Calculated properties

Compound & Symmetry & Case & Functional & Remark & ¹⁸⁹Os anisotropic hyperfine parameter b (A∥ = a + 2b) [MHz] \\
\hline
4H-SiC & P63mc & Os on Si's site, 4H polytype, charge +2, spin 1, on the quasi-cubic site of Si, about C3v symmetry, nucleus: Os with 4 C at 1.94 Å, part of the defect and with the most spin & r2SCAN on HSE06 geometries & transition-metal guests' couplings missed their lab check; the orbital term is left out, and may be large; the isotropic part lacks core polarization; in a test radical the isotropic part was over 25% off the all-electron value & 3.97 \\